crystal	symmetry	case	theory	remark	result
Zr₂NbIn (110) surface	P4/mmm	7.5 Å film	HSE06	-	density of states within about 0.2 eV of the Fermi energy 0.927 states/eV per atom
GdCuCd	P-62m	(10-10) surface, 19.2 Å film	HSE03	-	density of states within about 0.2 eV of the Fermi energy 0.657 states/eV per atom; DOS spin polarization near E_F 28.32 %; largest local spin magnetic moment μ_spin 7.406 Bohr magnetons
NbW3	Fm-3m	-	WC	-	density of states within about 0.2 eV of the Fermi energy 0.405 states/eV per atom; average v_F 7.933 10⁵ m/s
ZrVSb	I4/mmm	-	OFR2	-	density of states within about 0.2 eV of the Fermi energy 0.603 states/eV per atom
Sc₂PdSi₂ (100) surface	P4/mbm	9.5 Å film	r²SCAN	-	density of states within about 0.2 eV of the Fermi energy 0.597 states/eV per atom
PdNi₅ (10-10) surface	P-3m1	4.4 Å film	r2SCAN+rVV10	-	density of states within about 0.2 eV of the Fermi energy 1.069 states/eV per atom; DOS spin polarization near E_F -73.04 %; largest local spin magnetic moment μ_spin 1.038 Bohr magnetons
TiRu₄Ge₃ (100) surface	I4/mmm	10.6 Å film	HSE06	doubtful	density of states within about 0.2 eV of the Fermi energy 0.352 states/eV per atom
Ti₂Rh₃Cu	-	(10-10) thin film, about 7 Å thick ({211} on the underlying cubic axes), with Ag for the outermost Cu	HSEsol	-	density of states within about 0.2 eV of the Fermi energy 0.545 states/eV per atom
PdAu₂Sn₄	C2/m	-	r2SCAN+SOC	-	density of states within about 0.2 eV of the Fermi energy 0.331 states/eV per atom
ordered W₀.₇₅Mo₀.₂₅C (11-20) surface	P-6m2	4.3 Å film	HSE06	-	density of states within about 0.2 eV of the Fermi energy 0.520 states/eV per atom
beta-WB	Cmcm	-	r2SCAN+rVV10	-	density of states within about 0.2 eV of the Fermi energy 0.372 states/eV per atom; average v_F 6.916 10⁵ m/s
Zr3FeN	Cmcm	(110) surface, 6.2 Å film	PBEsol	-	density of states within about 0.2 eV of the Fermi energy 0.959 states/eV per atom
Si3C2Ge	Cm	-	r²SCAN	-	density of states within about 0.2 eV of the Fermi energy 0.165 states/eV per atom
Zr₃Te	-	(110) thin film, about 10 Å thick	LDA	-	density of states within about 0.2 eV of the Fermi energy 1.122 states/eV per atom
Sc3Ru2IrAl3	P-62m	(10-10) surface, 17.6 Å film	LDA	-	density of states within about 0.2 eV of the Fermi energy 0.591 states/eV per atom
PdAu₂In (100) surface	I-4m2	4.1 Å film	HSE06	-	density of states within about 0.2 eV of the Fermi energy 0.415 states/eV per atom
Co₂PtNi₃Al₆ (100) surface	P2/m	12.2 Å film	r2SCAN+rVV10	-	density of states within about 0.2 eV of the Fermi energy 0.384 states/eV per atom; DOS spin polarization near E_F -9.30 %; largest local spin magnetic moment μ_spin 1.318 Bohr magnetons
BiTeSe4	P2/m	sheet, 1 layer	r2SCAN+D3(BJ)	-	density of states within about 0.2 eV of the Fermi energy 0.539 states/eV per atom
Mg5Zn	R32	(10-10) surface, 7.7 Å film	PBEsol	-	density of states within about 0.2 eV of the Fermi energy 0.440 states/eV per atom
BaRuIrAs2	-	(100) film, about 8 Å thick, with Co for the outermost Ru	HSE06	-	density of states within about 0.2 eV of the Fermi energy 0.229 states/eV per atom; DOS spin polarization near E_F 8.19 %; largest local spin magnetic moment μ_spin 1.938 Bohr magnetons
MoPAs (110) surface	C2/m	5.9 Å film	PBEsol	-	density of states within about 0.2 eV of the Fermi energy 0.605 states/eV per atom
Y₂NiZn (110) surface	P4/mmm	7.2 Å film	r²SCAN	-	density of states within about 0.2 eV of the Fermi energy 0.765 states/eV per atom
Ti₂Nb (001) surface	I4/mmm	4.4 Å film	r2SCAN+SOC	-	density of states within about 0.2 eV of the Fermi energy 1.937 states/eV per atom
YPd₂Au₈	-	(100) thin film, about 7 Å thick (on the ordered crystal's own axes), with Ag for the outermost Au	MVS	doubtful	density of states within about 0.2 eV of the Fermi energy 0.383 states/eV per atom